First-principles data

Within r2SCAN, an O atom (bonded to 2 In and 1 Ga; 2.59 Å from the defect) at an O vacancy with one H 3.0 Å away (charge -1; as H on metal; the missing O was bonded to 3 Ga; the metals nearest to the vacant site are Ga at 1.4 Å, Ga at 1.7 Å, Ga at 2.2 Å, Ga at 3.5 Å and Ga at 3.5 Å) in a-In-Ga-O (cation ratio In:Ga = 1:5) (remark: not checked against measurements; a learned potential made the glass; metals trap two of the electrons, and in HSE06 such forms are almost never as stable as charge +1; includes a lasting rearrangement of the glass; without the cell's charged background, about 0.2 eV higher per unit of positive charge; with the core hole its sign may differ) is found to have an O 1s XPS binding energy shift (initial-state approximation) referenced to the mean of all O sites in the defect-free film of -0.13 eV and a change in the atom's initial-state O 1s binding energy on introducing the defect of -0.13 eV.
Within r2SCAN, an O atom (bonded to 1 In, 1 Ga and 1 Zn; 3.38 Å from the defect) at interstitial H (charge -1; as a hydroxyl; nearest metals Ga at 2.4 Å, Ga at 2.6 Å, Ga at 2.6 Å, Zn at 2.7 Å and Zn at 2.8 Å) in amorphous oxide with a metal composition of In:Ga:Zn = 1:1:4 (remark: not checked against measurements; a learned potential made the glass; it may ionize in a larger cell; metals trap two of the electrons, and in HSE06 such forms are almost never as stable as charge +1; includes a lasting rearrangement of the glass; without the cell's charged background, about 0.2 eV higher per unit of positive charge; with the core hole its sign may differ) is found to have an O 1s XPS binding energy shift (initial-state approximation) referenced to the mean of all O sites in the defect-free film of 0.35 eV and a change in the atom's initial-state O 1s binding energy on introducing the defect of 0.01 eV.
An O atom (bonded to 2 Ga and 1 Zn; 3.50 Å from the defect) at an O vacancy holding two H (charge 0; as two H on metals; the missing O was bonded to 3 In and 1 Ga; nearest metals Ga at 1.9 Å, In at 2.3 Å, In at 2.4 Å, In at 2.8 Å and Zn at 3.3 Å) in reduced-density amorphous InGaZnO4 (ρ = 5.53 g cm⁻³) was studied in r2SCAN (remark: not checked against measurements; a learned potential made the glass; includes a lasting rearrangement of the glass; with the core hole its sign may differ), where its O 1s XPS binding energy shift (initial-state approximation) referenced to the mean of all O sites in the defect-free film equals 0.20 eV and its change in the atom's initial-state O 1s binding energy on introducing the defect equals -0.07 eV.
Within r2SCAN, an O atom (neighbours Ga at 1.87 Å (which has 4 O), In at 2.08 Å (5 O), Zn at 2.08 Å (5 O), In at 2.20 Å (6 O)) in amorphous In-Ga-Zn oxide (In:Ga:Zn = 3:2:1) (defect-free, quenched sample 8) (remark: not checked against measurements; a learned potential made the glass) is found to have an O 1s XPS binding energy shift (initial-state approximation) referenced to the mean of all O sites in the defect-free film of 0.54 eV.
An O atom (neighbours Zn at 1.97 Å (which has 4 O), Zn at 2.01 Å (4 O), In at 2.15 Å (6 O), Zn at 2.20 Å (4 O); 3.18 Å from the defect) at an O vacancy (charge 0; the missing O was bonded to 2 In and 2 Zn; nearest metals In at 1.7 Å, Zn at 2.1 Å, Zn at 2.4 Å, In at 2.6 Å and Zn at 3.2 Å) in a-In-Zn-O (cation ratio In:Zn = 1:2) was studied in r2SCAN (remark: not checked against measurements; a learned potential made the glass; it may ionize in a larger cell; with the core hole its sign may differ), where its O 1s XPS binding energy shift (initial-state approximation) referenced to the mean of all O sites in the defect-free film equals 0.10 eV and its change in the atom's initial-state O 1s binding energy on introducing the defect equals 0.22 eV.
Within r2SCAN, an O atom (neighbours Ga at 1.78 Å (which has 4 O), Ga at 1.86 Å (4 O), Ga at 2.10 Å (5 O); 2.37 Å from the defect) at an O vacancy holding one H (charge +1; as H on metal; the missing O was bonded to 3 Ga; nearest metals Ga at 1.9 Å, Ga at 2.2 Å, Ga at 2.2 Å, Ga at 3.2 Å and Ga at 3.4 Å) in non-crystalline Ga2O3 (remark: not checked against measurements; a learned potential made the glass; without the cell's charged background, about 0.2 eV higher per unit of positive charge; with the core hole its sign may differ) is found to have an O 1s XPS binding energy shift (initial-state approximation) referenced to the mean of all O sites in the defect-free film of 0.30 eV and a change in the atom's initial-state O 1s binding energy on introducing the defect of 0.68 eV.
An O atom (bonded to 2 In and 2 Ga; 2.79 Å from the defect) at interstitial H (charge -1; as H on metal; nearest metals In at 1.8 Å, In at 1.9 Å, Ga at 2.6 Å, Ga at 3.0 Å and Ga at 3.1 Å) in a-In-Ga-O (cation ratio In:Ga = 1:2) was studied in r2SCAN (remark: not checked against measurements; a learned potential made the glass; usually not the lowest form at this charge; includes a lasting rearrangement of the glass; without the cell's charged background, about 0.2 eV higher per unit of positive charge; with the core hole its sign may differ), where its O 1s XPS binding energy shift (initial-state approximation) referenced to the mean of all O sites in the defect-free film equals 0.23 eV and its change in the atom's initial-state O 1s binding energy on introducing the defect equals -0.33 eV.
Within r2SCAN, an O atom (bonded to 3 Ga; 3.06 Å from the defect) at an O vacancy (charge 0; the missing O was bonded to 2 In and 2 Ga; nearest metals Ga at 1.6 Å, In at 2.0 Å, In at 2.2 Å, Ga at 2.2 Å and Zn at 3.5 Å) in amorphous oxide with a metal composition of In:Ga:Zn = 2:3:1 (remark: not checked against measurements; a learned potential made the glass; with the core hole its sign may differ) is found to have an O 1s XPS binding energy shift (initial-state approximation) referenced to the mean of all O sites in the defect-free film of 0.62 eV and a change in the atom's initial-state O 1s binding energy on introducing the defect of -0.16 eV.
Within r2SCAN, an O atom (bonded to 1 Ga and 3 Zn; 3.15 Å from the defect) at interstitial H (charge +1; as a hydroxyl; nearest metals Zn at 2.3 Å, Zn at 2.3 Å, Ga at 2.4 Å, Zn at 2.5 Å and Ga at 3.0 Å) in amorphous Ga-Zn oxide (Ga:Zn = 1:1) (remark: not checked against measurements; a learned potential made the glass; without the cell's charged background, about 0.2 eV higher per unit of positive charge; with the core hole its sign may differ) is found to have an O 1s XPS binding energy shift (initial-state approximation) referenced to the mean of all O sites in the defect-free film of 0.58 eV and a change in the atom's initial-state O 1s binding energy on introducing the defect of 0.27 eV.
An O atom (bonded to 1 Ga and 3 Zn; 2.80 Å from the defect) at an O vacancy holding two H (charge 0; as two H on metals; the missing O was bonded to 1 Ga and 3 Zn; nearest metals Ga at 1.6 Å, Zn at 2.1 Å, Zn at 2.2 Å, Zn at 3.0 Å and Zn at 3.5 Å) in a-Ga-Zn-O (cation ratio Ga:Zn = 1:5) was studied in r2SCAN (remark: not checked against measurements; a learned potential made the glass; includes a lasting rearrangement of the glass; with the core hole its sign may differ), where its O 1s XPS binding energy shift (initial-state approximation) referenced to the mean of all O sites in the defect-free film equals -0.32 eV and its change in the atom's initial-state O 1s binding energy on introducing the defect equals -0.03 eV.
Within r2SCAN, an O atom (bonded to 1 In and 2 Ga; 2.56 Å from the defect) at interstitial H (charge -1; as H on metal; nearest metals Ga at 1.8 Å, In at 2.1 Å, In at 2.3 Å, In at 3.0 Å and Ga at 3.3 Å) in amorphous In-Ga oxide (In:Ga = 1:1) (remark: not checked against measurements; a learned potential made the glass; usually not the lowest form at this charge; without the cell's charged background, about 0.2 eV higher per unit of positive charge; with the core hole its sign may differ) is found to have an O 1s XPS binding energy shift (initial-state approximation) referenced to the mean of all O sites in the defect-free film of 0.34 eV and a change in the atom's initial-state O 1s binding energy on introducing the defect of -0.09 eV.
Within r2SCAN, an O atom (bonded to 2 Ga and 1 Zn; to 3 Ga without the defect; 2.49 Å from the defect) at interstitial H (charge -1; as a hydroxyl; nearest metals Zn at 2.3 Å, Ga at 2.4 Å, Zn at 2.9 Å, Ga at 2.9 Å and Ga at 3.1 Å) in amorphous Ga-Zn oxide (Ga:Zn = 2:1) (remark: not checked against measurements; a learned potential made the glass; metals trap two of the electrons; includes a lasting rearrangement of the glass; without the cell's charged background, about 0.2 eV higher per unit of positive charge; with the core hole its sign may differ) is found to have an O 1s XPS binding energy shift (initial-state approximation) referenced to the mean of all O sites in the defect-free film of -0.82 eV and a change in the atom's initial-state O 1s binding energy on introducing the defect of -0.99 eV.